Calculated properties

| Crystal | Symmetry | Functional | MLIP energy of the lowest competing structure found relative to the crystal (both relaxed with the same MLIP) [meV/atom] |
|---|---|---|---|
| Mn3O4Sr | I-42m | the learned potential PET-OMATPES | -40 |
| ScBe2C2 | P-3m1 | the learned potential PET-MAD | 50 |